Calculated properties

At the HSE06 hybrid DFT level, orthorhombic LaYW<sub>2</sub>N<sub>6</sub> (space group No. 38) (remark: doubtful: it includes the strain energy of another functional's geometry) shows an excess enthalpy over a mechanical mixture of Cmcm YWN<sub>3</sub> and Cmcm LaWN<sub>3</sub> of 18.37 meV atom⁻¹.